We ran r2SCAN on Ti11Co4In9 in Cmmm, no. 65 and found that its electron occupation of the 3d subshell per titanium atom is 2.9, its centroid of the occupied Ti 3d PDOS (EF = 0) is -1.65 eV, its electron occupation of the 3d subshell per cobalt atom is 7.8, its centroid of the occupied Co 3d PDOS (EF = 0) is -2.33 eV, its electron occupation of the 5s subshell per indium atom is 1.1 and its centroid of the occupied In 5s PDOS (EF = 0) is -6.46 eV.
We ran r2SCAN on YPt4Zn8 in I4/mmm, no. 139 and found that its imaginary part of the interband dielectric function at 3 eV is 7.5 and its imaginary part of the interband dielectric function at 5 eV is 7.3.
When C2H8Cl2N4NiS2 in Cc, no. 9 is calculated with r2SCAN+rVV10, the NN N–H separation is 1.01 angstrom, the NN C–N separation is 1.32 angstrom, the NN C–S separation is 1.72 angstrom and the NN Ni–Cl separation is 2.24 angstrom.
We ran r2SCAN on Sr2Pt3AgZn4 in P-4m2 and found that its ωp is 4.17 eV, its RMS Fermi velocity is 6.25 ×10⁵ m/s, its ρ0λ product is 19.1 ×10⁻¹⁶ Ω m², its lowest plasma frequency ωp is 3.32 eV, its Drude plasma energy (maximum over directions) is 4.53 eV and its ρλ along the most favorable axis is 16.2 ×10⁻¹⁶ Ω m².
When NaDyIn2Cl6 in R3, no. 146 is calculated with r2SCAN+rVV10, the energy separation between the two highest valence bands is 0.02 eV.
When CaMgHgF6 in P42nm is calculated with r2SCAN, the basal-plane hole effective mass is 1.8 mₑ.
We ran r2SCAN+U on BaEuSn in Pnma, no. 62 and found that its average on-site plus induced spin moment μs per Eu is 6.96 μ_B.
When Ir4Pt in I4/m, no. 87 is calculated with r2SCAN, the bulk elastic modulus is 356 GPa.
We ran r2SCAN+U on Sr3CoTaO7 in Fmm2, no. 42 and found that its V/N is 13.6 Å³ per atom.
We ran r2SCAN on Li3Nb6O11 in P-3m1, no. 164 and found that its saturation magnetisation μ_0M_s is 0.15 T and its spin polarization at the Fermi level is -95 %.
We ran r2SCAN on Ba6RhPt2Au in R3 and found that its formation energy is -0.58 eV atom⁻¹.
We ran r2SCAN on Ti2Fe2Pt2GaAl in P-4m2, no. 115 and found that its shear modulus is 76.9 GPa, its E-modulus is 201 GPa, its Poisson's ratio is 0.31, its theoretical density is 10.3 g/cm^3, its bulk modulus B is 176 GPa and its universal anisotropy index A^U is 0.80.
We ran HSE06 on C12H9FOS2 in P21, no. 4 and found that its calculated Eg is 3.13 eV.
When NaAlF4 in Cmcm is calculated with r2SCAN, the average Bader charge of Na is 0.91 e, the average Bader charge of Al is 2.65 e and the average Bader charge of F is -0.89 e.
When Bi2ZnO4 in C2/m, no. 12 is calculated with r2SCAN, the single-crystal elastic constant C44 is 29.1 GPa, the single-crystal elastic constant C55 is 47.9 GPa, the single-crystal elastic constant C66 is 14.8 GPa, the single-crystal elastic constant C15 is 2.1 GPa, the single-crystal elastic constant C25 is 5.6 GPa and the single-crystal elastic constant C35 is -16.3 GPa.
We ran r2SCAN+U+rVV10 on NaFe3Cl9 in Cc, no. 9 and found that its NN Fe–Cl separation is 2.16 angstrom and its NN Na–Cl separation is 2.66 angstrom.